DFT results

Formula, Space group, System, Method, WF [eV]
rhombohedral AlAuSr₂, R3m, "(112̄0) facet, slab thickness = 6.7 Å", HSE06, 2.9
orthorhombic CoTiP, Pnma, "(0 0 1) facet, slab thickness = 13.5 Å", r2SCAN, 3.7
SrMg5In6, -, "(010) film, about 7 Å thick ({110} on the underlying tetragonal axes), with Sn for the outermost In", PBEsol, 4.0
tetragonal In₂Ir₂Sr, I4/mmm, "(1 0 0) facet, slab thickness = 9.0 Å", MVS, 4.0
tetragonal Cu₄NiRh, P4/mmm, "(1 1 0) facet, slab thickness = 7.3 Å", LDA, 5.2
monoclinic Au₂La₃Si₄, C2/m, "(0 1 0) facet, slab thickness = 8.5 Å", PBEsol, 3.6
Ni₃Pt₃Co, -, "(010)-cut slab, approximately 7 Å thick, indexed in the ordered unit cell, with Pd on the outermost Pt sites", PBEsol, 5.1
orthorhombic Ga₃PtSr, Cmcm, "(1 0 0) facet, slab thickness = 12.6 Å", r2SCAN, 3.9